formula  space group  system  functional  result  experiment
TiLi2Al  Fm-3m  -  PBEsol  volume 14.4 Å³ per atom  -
tetragonal InH2F  P4/mmm, No. 123  +1.5% uniaxial strain along [001]  PET-OMat-S (machine-learned potential)  energy relative to the unstrained cell 2.276 meV/atom; uniaxial stress, positive in tension 3.051 GPa  -
tetragonal BaPbAl4Te8  P422, No. 89  +3% biaxial strain in the (001) plane  vdW-DF-cx  calculated smallest direct gap 1.825 eV  -
HfZrS4  -  sheet, +3% biaxial strain in its plane  PBEsol  hole mass (harmonic mean over directions) 0.255 m_e; energy relative to the unstrained cell 18.70 meV/atom; mean in-plane stress, positive in tension 2.556 N/m  -
tetragonal RuNbO4  I-4m2, No. 119  -  MACE-MPA-0 (machine-learned potential)  energy relative to the Cmmm structure 49.65 meV/atom  -
trigonal SnC2Si9  P3, No. 143  +2% biaxial strain in the (0001) plane  PBE  electron effective mass 0.31 electron masses  -
tetragonal Sc2InN3  P4/mmm, No. 123  -  r2SCAN  elastic constant C33 338.8 GPa; elastic constant C44 150.4 GPa; Poisson's ratio (Hill average) 0.223; longitudinal speed of sound in a polycrystal 8.177 km/s; transverse speed of sound in a polycrystal 4.882 km/s; elastic Debye temperature 706.1 K  -
rutile titania  P4_2/mnm, No. 136  at 7.5 GPa  PBEsol  mean electronic relative permittivity 7.920; long-wavelength refractive index (mean over directions) 2.814  TiO2 (rutile, P42/mnm) at ambient pressure: electronic permittivity 7.3 (square of refractive index), refractive index 2.71 (at 500 nm)
monoclinic SnGe3Se4  C2/m, No. 12  +0.5% biaxial strain in the (001) plane  RPBE  calculated band gap 0.00 eV  -
rhombohedral Ga7P5As2  R3m, No. 160  -  PBE  electron effective mass 0.08 electron masses  -
orthorhombic Hf2ZrNbO8  Pmm2, No. 25  -  PBE  volume 11.2 Å³ per atom  -
orthorhombic ScBa2Cu3O7  Pmmm, No. 47  at 4 GPa  r2SCAN  volume 12.4 Å³ per atom  -